{"compound": "ScHfZr2N4", "space_group": "R-3m", "system": "(01-18) surface", "method": "DFT (r2SCAN)", "surface energy per unit area [J/m^2]": 1.6}